Simulation summary

When a neutral vacancy on the Cd sublattice (VCd) (next to 2 S and 4 Se) in tetragonal Cd₂SSe in P4/mmm, no. 123 (32-site supercell) is calculated with GGA-PBEsol, the average outward relaxation of the first-neighbor shell around the defect is 0.107 Å and the maximum atomic displacement in the host lattice is 0.191 Å.
When a (101̄0)-oriented 4H-carborundum surface (8.0 Å thick hydrogen-passivated film) is calculated with DFT-LDA, the E_vac − E_CBM is 2.49 eV.
We ran r2SCAN meta-GGA on a (100)-oriented orthorhombic InGaS₂ surface in Pmn2₁, no. 31 (3.8 Å thick) and found that its E_vac − E_CBM is 3.98 eV.
We ran HSE06 hybrid DFT on a neutral Ga-on-Sc antisite in Sc2InGaO6 in P-3m1 (30-atom cell) and found that its computed largest gap near EF is 3.723 eV and its computed energy gap between occupied and unoccupied states is 3.723 eV.
We ran r2SCAN meta-GGA on orthorhombic ZrTaMo₂Si₈ in C222, no. 21 and found that its computed band gap is 0.00 eV.
We ran rVV10 on the (10-10) surface of NiAs-type VP in P63/mmc (8.0 Å film) (remark: doubtful: it includes the strain energy of another functional's geometry) and found that its surface energy per unit area is 1.74 J/m^2.
When rhombohedral AuGaAl in R3̄m, no. 166 is calculated with PET-MAD-S 1.6 (machine-learned potential), the arithmetic mean of the Voigt and Reuss shear moduli is 27.16 GPa, the Young's modulus (Voigt–Reuss–Hill average) is 74.47 GPa, the elastic stiffness constant C11 is 140.8 GPa, the elastic stiffness constant C12 is 78.64 GPa, the elastic stiffness constant C13 is 69.44 GPa and the elastic stiffness constant C33 is 147.6 GPa.
We ran r2SCAN meta-GGA on a Ge atom occupying a P lattice site (GeP) in tetragonal Y₂PCl₃ in P4/mmm, no. 123 (1 out of 4) and found that its length of lattice vector a is 5.582 Å, its unit-cell parameter c is 5.273 Å, its mean distance between the dopant and its 4 nearest neighbours is 2.920 Å and its atomic volume change ΔΩ/Ω0 is 1.438 %.
We ran r²SCAN+D3(BJ) on 1T-tantalum(IV) sulfide in P3̄m1, no. 164 and found that its length of lattice vector a is 3.363 Å, its unit-cell parameter c is 5.945 Å, its ρ_calc is 6.988 g/cm3, its average nearest-neighbour interatomic distance is 2.464 Å and its average distance d_avg from Ta to the 6 nearest atoms is 2.464 Å. In experiments on it, a = 3.36, c = 5.9 Å (1T, 298 K, powder X-ray diffraction) and the density is 7.1 g/cm³ (1s, pycnometry).
We ran optB88-vdW on cubic RuGe in Pm3̄m, no. 221 and found that its computed energy gap between occupied and unoccupied states is 0.000 eV.
We ran GGA-PBEsol on the (001) surface of CoCu in P2/m (22.3 Å film) and found that its density of states within about 0.2 eV of the Fermi energy is 0.923 states/eV per atom, its spin polarisation near the Fermi level is -64.52 % and its largest local spin magnetic moment μ_spin is 1.731 μ_B.
We ran PBE+rVV10L on a (100)-oriented tetragonal CdZn₂S₃ surface in I4̄m2, no. 119 (5.9 Å thick) and found that its computed smallest direct gap is 1.939 eV.